DFT results

At the rev-vdW-DF2 level, atomic Cl adsorbed on Si-terminated tetragonal MoSi2(112) precovered with 16.9 Si per nm² (1.24 nm² cell) (remark: this method missed its lab check on clean surfaces; the surface itself rearranges; the layer rearranges into a lower form than its reference; the layer has a lower arrangement that the search missed) shows an adsorption energy (negative if bound) of -3.87 eV and a change in adsorption energy from the clean surface (positive if weaker) of -0.10 eV. According to r2SCAN, wurtzite GaN doped with 33.3% In on the cation sites (film orientation (0001), +1% biaxial strain, Ga₃₂In₁₆N₄₈ simulation cell, one quasi-random structure) (remark: not checked against measurements) has an electromechanical coupling kt² of 3.3 %. According to rev-vdW-DF2//r2SCAN+rVV10, the reaction O-H* + Ru(tmm)(CO)3 → O-Ru(CO)3(tmm·H)* (Ru(tmm)(CO)3 = tricarbonyl(trimethylenemethane)ruthenium) at a full inhibitor layer of (dimethylamino)trimethylsilane (bound by SiMe3(NMe2) + H* → SiC3H9* + C2H7N; 3.4 per nm²) on amorphous InGaZnO₄ with 6.9 OH/nm² (A = 1.16 nm² per cell) (remark: not checked against measurements; a surface atom is drawn up, over an unknown barrier; from a constrained structure, not a true saddle; one patch of a glass that a learned potential made; the slab has a lower form) has a transition-state energy (relative to the separated reactants) of 2.96 eV, an activation barrier (from the adsorbed state) of 3.33 eV and a shift of the transition-state energy by the inhibitor (inhibited less uninhibited surface, each at its best site) of 2.57 eV. At the r2SCAN+rVV10 level, H2 adsorbed on amorphous Si₃N₄ surface with 4.3 NH₂ and 4.3 NH groups per nm² after WCl₅ reacts with N-H* to form N-WCl₄* and release HCl (A = 1.16 nm² per cell) (remark: one patch of a glass that a learned potential made; the slab has a lower form) shows a shortest distance from the molecule's H to the surface's W of 2.83 Å and a net Bader charge of the adsorbed molecule of 0.01 e. According to rev-vdW-DF2, the surface reaction BHOC(CH₃)(CHC(CH₃)(O))_ads → acac_ads + BH_ads on Cu(111) (acac: acetylacetonate) has a B-O distance in the transition state (breaking bond) of 2.19 Å, a magnitude of the transition state's imaginary frequency (rigid slab) of 245 cm-1, a net Bader charge on the adsorbate in the transition state of -0.64 e and a zero-point correction to the forward barrier of -0.02 eV. At the DD-r2SCAN level, N on O's site next to a vacancy of O in hexagonal La2O3 (P-3m1) (in its lowest form at each charge) (remark: not checked against measurements) shows a lowest principal value of the elastic dipole (positive if it expands the crystal) (charge -1, Fermi level at the valence band top) of 6.0 eV, a middle principal value of the elastic dipole (positive if it expands the crystal) (charge -1, Fermi level at the valence band top) of 10.3 eV and a highest principal value of the elastic dipole (positive if it expands the crystal) (charge -1, Fermi level at the valence band top) of 10.6 eV. At the r2SCAN level, Pd on Zn's site in wurtzite ZnO (P63mc) (net spin 2 μB at charge 0 and 1 μB at charge -1) (remark: one charge would lose its carrier to a band; such energies were too low in their lab check) shows a vertical photoionization energy (electron release from charge -1) of 0.62 eV and a vertical emission energy if radiative (hole capture at charge -1) of 0.64 eV. According to ωB97X-D3(BJ), gaseous VMe3⁻ (quartet, anion of: trimethylvanadium) has a V-C distance (center to ligand) of 2.160 Å and a C-V-C angle of 116 degrees. According to RPBE//r2SCAN+rVV10, the reaction NH3 → NH2* + H* (dissociative adsorption) on unpassivated Ru(0001) surface (A = 1.01 nm² per surface cell) (remark: not checked against measurements) has an adsorption energy before reaction (negative if bound) of -0.63 eV and a reaction energy (from the separated reactants to the product) of -0.62 eV. According to ωB97M-V/SMD//B3LYP-D4, aqueous Si-O scission with OH⁻ as the etching species (Si(OH)₃-OSi(OH)₃ cluster for SiO₂) (explicit solvation by 2 further H2O, 1 mol dm⁻³ etchant, by an associative mechanism) (remark: this method missed its lab check) has a Gibbs energy of the reactant complex relative to the separated reactants (25 °C) of -38.0 kJ/mol, a Gibbs energy of the first transition state relative to the separated reactants (Si-O forms and H transfer, 25 °C) of 6.1 kJ/mol, a Gibbs energy of the intermediate relative to the separated reactants (adduct, 25 °C) of -13.5 kJ/mol, a Gibbs energy of the second transition state relative to the separated reactants (Si-O breaks, 25 °C) of 1.2 kJ/mol and a Gibbs energy of the product complex relative to the separated reactants (25 °C) of -29.5 kJ/mol. According to harmonic transition-state theory on rev-vdW-DF2, the elementary step SiCl₄* + * → SiCl₃* + Cl* on TaSi₂(101̄2) with Si termination (remark: this method missed its lab check on barriers) has a log10 of the forward rate constant in s⁻¹ (200 °C) of 7.1, a log10 of the forward rate constant in s⁻¹ (300 °C) of 8.0, a log10 of the forward rate constant in s⁻¹ (400 °C) of 8.6, a log10 of the backward rate constant in s⁻¹ (300 °C, per site at unit coverages) of -1.1 and a log10 of the reaction probability per collision from the gas (300 °C) of -4.5. At the a mean-field microkinetic model on optB88-vdW//rev-vdW-DF2 (worse than guessing on published processes) level, thermal atomic layer deposition of iridium on Ir(111) from the CpIr(CO)₂ precursor and N₂H₄ co-reactant (doses: 10 Pa for 2 s then 100 Pa for 10 s, with 5 s purges) (remark: this model missed its lab check; the precursor already loosens a ligand as it lands; the model has no sink for the precursor's carbon, so any that stays limits growth; no growth of Ir, with solid C favoured; that may be false, as this functional puts deposition too far uphill) shows a net Ir growth per cycle (100 °C) of 0.00 atoms/nm², a net Ir growth per cycle (200 °C) of 0.00 atoms/nm² and a net Ir growth per cycle (300 °C) of 0.00 atoms/nm². According to HSE06, Cd-site Ag (AgCd) in zinc-blende CdS (F4̄3m) (remark: this charge state isn't settled) has a distance from the Ag atom to its nearest neighbour, S (charge +1) of 2.41 Å and a displacement of the Ag atom from the lattice site (charge +1) of 0.90 Å. At the HSE06-D3(BJ)//r2SCAN+rVV10 level, the reaction SiH3Cl(g) → SiH2Cl* + H* (dissociative adsorption) at the two atoms of one dimer (bare Ge and bare Ge) on bare Si(001)-2×1 surface (A = 2.36 nm² per surface cell) (remark: not checked against measurements) shows an adsorption energy before reaction (negative if bound) of -0.56 eV and a reaction energy (from the separated reactants to the product) of -1.83 eV. According to r2SCAN molecular dynamics, a primary knock-on silicon atom in Si (Fd3̄m) (PKA coordinated by 4 Si, 144-atom supercell, 0 K, recoil direction [-1 -0.52 -0.09], 43° from the direction to a bonded neighbor, impact parameter 1.2 Å with the Si atom 3.7 Å ahead) has a farthest excursion of the struck atom (after a recoil of 20.6 eV) of 3.14 Å, a farthest excursion of the struck atom (after a recoil of 24.8 eV) of 3.22 Å, a farthest excursion of the struck atom (after a recoil of 29.7 eV) of 4.29 Å, a farthest excursion of the struck atom (after a recoil of 32.6 eV) of 4.49 Å and a farthest excursion of the struck atom (after a recoil of 35.7 eV) of 4.76 Å. According to binary-encounter-Bethe (BEB) theory on Hartree-Fock orbitals with an ωB97M-V threshold, gaseous AsO (name: arsenic monoxide) (remark: not checked against measurements) has a total electron-impact ionization cross section at 70 eV of 4.80 Å², a total electron-impact ionization cross section at 100 eV of 4.64 Å², a total electron-impact ionization cross section at 200 eV of 3.67 Å², a total electron-impact ionization cross section at 500 eV of 2.16 Å² and a total electron-impact ionization cross section at 1000 eV of 1.31 Å². At the DD-PBE0 on HSE06 geometries level, an O vacancy (VO) in ordered Hf₀.₅Zr₀.₅O₂ (Pc) (polar orthorhombic phase, Hf and Zr in alternate (001) planes, charge +1, spin 1/2, on the O site with 1 Hf and 2 Zr at a mean 2.11 Å, about C1 symmetry, nucleus: Zr with 6 O at 2.10 to 2.22 Å, with the most spin) (remark: the isotropic part is numerically unsure by about 3 MHz; the isotropic part lacks core polarization) shows an isotropic ⁹¹Zr hyperfine coupling a of -117 MHz. According to r2SCAN, Nb-doped Σ11 (332)[11̄0] symmetric tilt grain boundary in bcc Mo (solute on the roomiest Mo site, 0.93 nm² of boundary per solute atom) (remark: this method missed its lab check) has a segregation energy from a substitutional site in bulk Mo (negative if bound) of -0.22 eV. According to ωB97X-D3(BJ), gaseous Hf(OtBu)3⁺ (singlet, cation of: tris(tert-butoxo)hafnium) has a Hirshfeld charge on the Hf atom of 1.15 e and a Hirshfeld charge on each tert-butoxo ligand of -0.05 e. According to r2SCAN, Hf-site vanadium in monoclinic HfO₂ (most favourable atomic arrangement for each defect charge) (remark: not checked against measurements) has a transition level above valence band (0/-1) of 2.07 eV, a pressure coefficient of the transition level's height above the valence band (0/-1) of 21 meV/GPa and a pressure coefficient of the transition level's depth below the conduction band (0/-1) of -16 meV/GPa. At the r2SCAN+rVV10 level, bis(tert-butylimido)bis(dimethylamido)molybdenum adsorbed on a full inhibitor layer of butanal (bound by butanal → C4H7O* + ½ H2; 5.6 per nm²) on clean TiN (100) facet (A = 1.78 nm² per cell) (remark: its electronic state is in doubt) shows a shortest distance from the molecule's C to an inhibitor's H of 2.62 Å, a height of the precursor's Mo above the undisturbed layer's top heavy atom of 2.6 Å and a net Bader charge of the adsorbed molecule of 0.01 e. At the HSE06 ΔSCF on r2SCAN geometries level, an In atom (neighbours O at 1.97, 2.04, 2.07 and 2.23 Å; nearest metal In at 3.16 Å; 2.47 Å from the defect) at an O vacancy (charge +2; the missing O was bonded to 2 In and 1 Zn; nearest metals In at 2.5 Å, In at 2.5 Å, Zn at 2.6 Å, Ga at 2.7 Å and Ga at 3.4 Å) in amorphous In-Ga-Zn oxide (In:Ga:Zn = 2:1:1) (remark: not checked against measurements; a learned potential made the glass; without the cell's charged background, about 0.2 eV higher per unit of positive charge) shows a core-level In 3d binding-energy shift (relative to its element's mean in the defect-free film) of 0.55 eV. According to transition-state theory on HSE06-D3(BJ)//r2SCAN+rVV10 with a CCSD(T) cluster correction, the etch step (*Ge)3GeCl + HF(g) → (*Ge)3GeF + HCl(g) (HF replacing Cl) on Ge(111), with one Cl on each top Ge atom (1.25 nm² cell) (remark: r2SCAN+rVV10 missed its lab check on barriers) has a log10 of the rate of crossing the barrier in s⁻¹ (from the gas at 1 Torr, per free site, 25 °C) of -19.9, a log10 of the rate of crossing the barrier in s⁻¹ (from the gas at 1 Torr, per free site, 250 °C) of -10.2, a log10 of the rate of crossing the barrier in s⁻¹ (from the gas at 1 Torr, per free site, 600 °C) of -5.0 and a log10 of the rate constant of crossing the barrier in s⁻¹ (from the adsorbed state, 25 °C) of -12.8. According to PBE0-D3(BJ)//ωB97X-D3(BJ), the gas-phase dissociation RuO2Br2 → RuOBr2 + O (remark: not checked against measurements; a ground state's spin is unsure) has a bond dissociation energy at 0 K of 3.73 eV. According to transition-state theory on HSE06-D3(BJ)//r2SCAN+rVV10 with a ωB97M-V cluster correction, the reaction O-H* + SiH2(NHtBu)2 → O-SiH(NHtBu)2* + H2 (first ligand exchange) on amorphous SiO₂ with a surface OH density of 4.1 nm⁻² (in-plane supercell area of 1.45 nm²) (remark: r2SCAN+rVV10 missed its lab check on barriers; one patch of a glass that a learned potential made) has a log10 of the rate constant of crossing the barrier in s⁻¹ (from the adsorbed state, 100 °C) of -11.7, a log10 of the rate constant of crossing the barrier in s⁻¹ (from the adsorbed state, 200 °C) of -6.7, a log10 of the rate constant of crossing the barrier in s⁻¹ (from the adsorbed state, 300 °C) of -3.4 and a log10 of the rate constant of crossing the barrier in s⁻¹ (from the adsorbed state, 400 °C) of -1.1. At the TASK level, LiCu2Ge (Fm-3m) (remark: not checked against measurements) shows a product ρλ of resistivity and mean free path (constant mean free path) of 9.38 ×10⁻¹⁶ Ω m². According to r2SCAN with half a core hole, an O atom (neighbours Ga at 1.90 Å (which has 4 O), In at 2.09 Å (5 O), In at 2.29 Å (6 O), In at 2.29 Å (4 O); 2.69 Å from the defect) at an O vacancy (charge 0; the missing O was bonded to 3 In; nearest metals In at 2.0 Å, In at 2.1 Å, In at 2.3 Å, In at 2.9 Å and Zn at 3.2 Å) in amorphous In-Ga-Zn oxide (In:Ga:Zn = 10:1:1) (1 eV broadening, energy scale calibrated to ZnO's measured peak) (remark: such values missed their lab check; a learned potential made the glass; it may ionize in a larger cell) has an onset of the O K-edge absorption (where the cross-section reaches 0.25 Mb) of 531.19 eV, a centroid of the O K-edge absorption (over 528 to 548 eV) of 538.37 eV, a peak energy of the O K-edge absorption (1st of 3 peaks) of 532.2 eV, a peak energy of the O K-edge absorption (2nd of 3 peaks) of 535.2 eV and a peak energy of the O K-edge absorption (3rd of 3 peaks) of 537.0 eV. According to r2SCAN on r2SCAN+rVV10 geometries, a freestanding ZrO₂ membrane with (100) faces and 6 cation layers, derived from the antipolar orthorhombic Pbca polymorph (top and bottom surfaces each with 1 H₂O added per 27 Å², Miller indices of the 10.1 × 5.3 × 5.1 Å cell) (remark: not checked against measurements; sensitive to the arrangement of H) has a magnitude of the difference between its faces' vacuum levels of 0.00 eV. According to LC-ωPBE-D3(BJ)/SMD//B3LYP-D4, the aqueous transformation of the reactants H₂O and In(OH)₂(OInF₂(H₂O))(H₂O) into the products InF₂(OH)(H₂O) and In(OH)₃(H₂O) (in pure water, 1 M undissociated molecules, continuum solvation only) (remark: checked against only a few measurements) has a Gibbs energy of reaction at 25 °C of 44.7 kJ/mol. According to HSE06, W at an interstitial site (Wᵢ) in wurtzite GaN (charge +3, spin 1/2, about Cs symmetry, nucleus: N with 4 Ga at 1.94 to 2.08 Å and 1 W at 2.48 Å, 2.48 Å from the atom with the most spin) has a net p spin on the atom (in its PAW sphere) of -0.015 electrons. According to RPBE on r2SCAN+rVV10 geometries, one W atom on free-standing pristine monolayer 1H-MoTe2 (remark: the same calculation in r2SCAN+rVV10 missed its lab check) has a binding energy (at its deepest site, against the free atom, positive if bound) of 4.78 eV and an energy relative to the free atom (at the transition state for passing through) of -0.76 eV. According to HSE06, interstitial H in amorphous In-Zn oxide (In:Zn = 1:2) (remark: a learned potential made the glass; not checked against measurements; the RPA puts such levels lower in energy; some of its traps are shallow in r2SCAN, and may ionise in a larger cell) has a standard deviation over samples of the transition level (+1/-1, between each charge's most stable site) of 0.10 eV.